Simulation summary

Q: What does GGA-PBEsol give for Ru diffusion along the Σ11 (113)[1-10] symmetric tilt grain boundary in fcc Cu (remark: the same calculation in r2SCAN missed its lab check)?
A: The substitutional Ru energy relative to the most stable Ru site there is 0.00 eV and the energy of the Ru–vacancy pair on the Cu lattice sites above the Ru ground-state configuration there is 1.05 eV.